First-principles data

When NiS in Fm-3m (+3% uniaxial strain along [111]) is calculated with PET-OMat-S (machine-learned potential), the energy relative to the unstrained cell is 2.171 meV/atom and the uniaxial stress, positive in tension is 1.816 GPa.

When SnSi4 in R3m (-0.75% biaxial strain in the (0001) plane) is calculated with MACE-MPA-0 (machine-learned potential), the energy relative to the unstrained cell is 1.184 meV/atom and the mean in-plane stress, positive in tension is -1.091 GPa.

When B1 titanium(IV) carbide (under uniaxial strain of -2% in the [001] direction) is calculated with MEAM (force field), the energy relative to the unstrained cell is 6.977 meV/atom and the uniaxial stress, positive in tension is -10.58 GPa.

When trigonal Sc2Ge2Te5 in P-3m1 (under uniaxial strain of +1.2% in the [11-20] direction) is calculated with rev-vdW-DF2, the energy relative to the unstrained cell is 0.794 meV/atom and the uniaxial stress, positive in tension is 0.772 GPa.

When rhombohedral AlSc3O6 in R3 (under uniaxial strain of +3% in the [0001] direction) is calculated with PBE, the energy relative to the unstrained cell is 6.339 meV/atom and the uniaxial stress, positive in tension is 6.355 GPa.

When zinc blende aluminium arsenide in F-43m (biaxial ε∥ = +1.5%, (001) plane) is calculated with GFN1-xTB (tight binding), the energy relative to the unstrained cell is 2.182 meV/atom and the mean in-plane stress, positive in tension is 1.049 GPa.

When HfSSe in P3m1 (+1% biaxial strain in the (0001) plane) is calculated with PET-OMAD-S+D3(BJ) (machine-learned potential), the energy relative to the unstrained cell is 1.893 meV/atom and the mean in-plane stress, positive in tension is 1.392 GPa.

We ran PBE on monoclinic CdAlGaS4 in P2 (under uniaxial strain of -1% in the [100] direction) and found that its energy relative to the unstrained cell is 0.336 meV/atom and its uniaxial stress, positive in tension is -0.382 GPa.

When zinc-blende InAs in F-43m (+1.5% uniaxial strain along [111]) is calculated with LDA, the energy relative to the unstrained cell is 1.546 meV/atom and the uniaxial stress, positive in tension is 1.354 GPa.

We ran MACE-MPA-0 (machine-learned potential) on face-centered cubic palladium (biaxial ε∥ = -1%, (001) plane) and found that its energy relative to the unstrained cell is 1.176 meV/atom and its mean in-plane stress, positive in tension is -1.258 GPa.

When Pb4SeTe3 in R-3m (+3% uniaxial strain along [11-20], other dimensions held) is calculated with PBE, the energy relative to the unstrained cell is 6.341 meV/atom and the uniaxial stress, positive in tension is 1.961 GPa.

When perovskite potassium trifluoromagnesate (under uniaxial strain of +1.5% in the [110] direction) is calculated with PET-OMat-S (machine-learned potential), the energy relative to the unstrained cell is 0.961 meV/atom and the uniaxial stress, positive in tension is 1.538 GPa.

We ran SevenNet-0 (machine-learned potential) on rhombohedral Sn2CGe in R3m ((10-10) biaxial strain, ε∥ = -1.5%, ε⊥ = 0) and found that its energy relative to the unstrained cell is 4.915 meV/atom and its mean in-plane stress, positive in tension is -2.551 GPa.

We ran PET-OMat-S (machine-learned potential) on hexagonal Ta2W3CN4 in P-6m2 (biaxial ε∥ = +1%, (11-20) plane) and found that its energy relative to the unstrained cell is 4.304 meV/atom and its mean in-plane stress, positive in tension is 6.404 GPa.

We ran rigid-ion Morse (force field) on tetragonal zirconium titanate (ZrTiO4) in I-4m2 (biaxial ε∥ = -0.8%, (001) plane) and found that its energy relative to the unstrained cell is 2.073 meV/atom and its mean in-plane stress, positive in tension is -3.268 GPa.

We ran GFN1-xTB (tight binding) on tetragonal HfGeSi4N8 in I-4 ((001) biaxial strain, ε∥ = -4.5%, ε⊥ = 0) and found that its energy relative to the unstrained cell is 60.89 meV/atom and its mean in-plane stress, positive in tension is -20.98 GPa.